Simulation summary

Within r²SCAN, cubic Pd3In in Pm-3m, #221 is found to have a density of electronic states g(E) within roughly 0.2 eV on either side of the Fermi level of 0.738 states/eV per atom and a mean magnitude of the group velocity on the Fermi surface of 3.740 10⁵ m/s.